First-principles data

According to HSEsol, a Ge dopant on an Al site (Ge_Al) (site 4 of 5) in rhombohedral Al₅CuTi (R3m, no. 160) (1 in 20) has a DOS within ~0.4 eV of EF of 0.467 states/eV per atom. At the DFT-r2SCAN level, a Nb dopant on a Ti site (Nb_Ti) (site 2 of 4) in tetragonal AlCu₃Ti₄ (P4mm, no. 99) (1 in 16) shows a DOS within ~0.4 eV of EF of 0.535 states/eV per atom. At the DFT-r2SCAN level, an Ag dopant on a Ni site (Ag_Ni) (site 3 of 3) in monoclinic Ni₅Pt₆Si (C2/m, no. 12) (1 in 15) (remark: doubtful) shows a DOS within ~0.4 eV of EF of 0.761 states/eV per atom and a net spin magnetic moment per cell of 16.57 μ_B. According to DFT-PBEsol, a neutral La interstitial in La3Pd (Cmcm) (24-atom cell) has a DOS within ~0.4 eV of EF of 1.175 states/eV per atom. At the DFT-r2SCAN level, a Zn dopant on a Pd site (Zn_Pd) (site 2 of 2) in tetragonal Au₁₂MgPd₃ (P4/mmm, no. 123) (1 in 6) shows a DOS within ~0.4 eV of EF of 0.301 states/eV per atom. At the DFT-r2SCAN level, Re incorporated on the Sn sublattice in L12 Pt3Sn (Pm-3m, #221) (1 out of 8) shows a DOS within ~0.4 eV of EF of 0.440 states/eV per atom, a spin polarization near the Fermi level of 10.80 % and a largest single-site spin moment (m_max) of 1.633 μ_B. At the DFT-HSE06 level, a neutral Lu vacancy (V_Lu) in orthorhombic B₂CLu (Pbam, no. 55) (32-atom cell) shows a DOS within ~0.4 eV of EF of 0.138 states/eV per atom. According to HISS, a neutral C vacancy (V_C) in hexagonal AsAuC₂Mn₄ (P6̄m2, no. 187) (32-atom cell) has a DOS within ~0.4 eV of EF of 0.343 states/eV per atom, a spin polarization near the Fermi level of -14.74 %, a net spin magnetic moment per cell of 53.48 μ_B and a largest single-site spin moment (m_max) of 3.701 μ_B. According to DFT-PBEsol, a neutral Mg vacancy (V_Mg) (next to 12 Mg) in hexagonal Mg₁₄NiZr (P6̄m2, no. 187) (32-atom cell) has a DOS within ~0.4 eV of EF of 0.553 states/eV per atom. At the DFT-PBEsol level, tetragonal Fe₅GaP (P4/mmm, no. 123) shows a DOS within ~0.4 eV of EF of 0.817 states/eV per atom, a spin polarization near the Fermi level of -61.46 % and a largest single-site spin moment (m_max) of 2.340 μ_B. According to r2SCAN+rVV10, Mn substituting for V (site 1 of 4) in HfNbV2C4 (R3m) (8.33% Mn) has a DOS within ~0.4 eV of EF of 0.397 states/eV per atom, a spin polarization near the Fermi level of 0.56 %, a net spin magnetic moment per cell of 2.919 μ_B and a largest single-site spin moment (m_max) of 2.621 μ_B. At the DFT-r2SCAN level, WAl3 (C2/m) shows a DOS within ~0.4 eV of EF of 0.154 states/eV per atom.